Computed values

[r2SCAN+rVV10] Ag2Br5KNa2 (No. 12): mean Bader effective charge QB of K = 0.82 e, mean Bader effective charge QB of Na = 0.87 e, mean Bader effective charge QB of Ag = 0.53 e, mean Bader effective charge QB of Br = -0.72 e
[DFT-r2SCAN] CFeSc2Sn (No. 123): mean Bader effective charge QB of Sc = 1.58 e, mean Bader effective charge QB of Fe = 0.33 e, mean Bader effective charge QB of Sn = -1.52 e, mean Bader effective charge QB of C = -1.96 e
[r2SCAN+rVV10] Ba2ScSe6Ta (No. 166): mean Bader effective charge QB of Ba = 1.54 e, mean Bader effective charge QB of Sc = 1.75 e, mean Bader effective charge QB of Ta = 1.98 e, mean Bader effective charge QB of Se = -1.14 e
[r2SCAN+rVV10] In5Bi6 (Immm): mean Bader effective charge QB of In = 0.16 e, mean Bader effective charge QB of Bi = -0.13 e
[DFT-r2SCAN] H2MgO8Se2 (No. 14): mean Bader effective charge QB of Mg = 1.79 e, mean Bader effective charge QB of H = 0.66 e, mean Bader effective charge QB of Se = 3.02 e, mean Bader effective charge QB of O = -1.14 e
[r2SCAN+U] LiPbUCl6 (P-31c): mean Bader effective charge QB of Li = 0.92 e, mean Bader effective charge QB of Pb = 1.38 e, mean Bader effective charge QB of U = 2.15 e, mean Bader effective charge QB of Cl = -0.74 e
[r2SCAN+U] olivine-type AsLiNiO4: mean Bader effective charge QB of Li = 0.91 e, mean Bader effective charge QB of Ni = 1.39 e, mean Bader effective charge QB of As = 2.77 e, mean Bader effective charge QB of O = -1.27 e
[r2SCAN+rVV10] La2MgSb2 (No. 127): mean Bader effective charge QB of La = 1.39 e, mean Bader effective charge QB of Mg = 0.87 e, mean Bader effective charge QB of Sb = -1.83 e
[DFT-r2SCAN] melilite-type Ba2Ge2MgO7: mean Bader effective charge QB of Ba = 1.64 e, mean Bader effective charge QB of Mg = 1.75 e, mean Bader effective charge QB of Ge = 2.40 e, mean Bader effective charge QB of O = -1.41 e
[DFT-r2SCAN] C4CoY3 (No. 2): mean Bader effective charge QB of Y = 1.70 e, mean Bader effective charge QB of Co = -0.39 e, mean Bader effective charge QB of C = -1.18 e
[DFT-r2SCAN] Rh2Y3Zn9 (No. 71): mean Bader effective charge QB of Y = 1.67 e, mean Bader effective charge QB of Rh = -1.01 e, mean Bader effective charge QB of Zn = -0.33 e
[r2SCAN+rVV10] Ba2SbTe5 (No. 107): mean Bader effective charge QB of Ba = 1.44 e, mean Bader effective charge QB of Sb = 0.33 e, mean Bader effective charge QB of Te = -0.64 e